First-principles data

crystal  symmetry  system  theory  calculated energy gap [eV]
K4ZnSb2  R-3m  +2% biaxial strain in the (10-10) plane  WC  0.81
Ba$_{2}$Mg$_{2}$P$_{4}$Sr  C2/m, No. 12  -  M06-SX  0.87
BaCu2As2  P4/nmm  +2.4% shear strain between [001] and [100]  HSE03  0.00
CsF$_{6}$Rb$_{2}$Sb  R3, No. 146  -  CAM-B3LYP  8.65
CdMg$_{4}$O$_{6}$Zn  P2/m, No. 10  -  HISS  5.20
Li$_{2}$NaP$_{2}$Y  P$\bar{3}$m1, No. 164  using the NaLi$_{2}$YAs$_{2}$ cell parameters  vdW-DF-C09  0.46
Cl$_{3}$LiPb  Pm, No. 6  -  HISS  5.03
Ni3Al2Bi  P-6m2  -  r2SCAN meta-GGA  0.00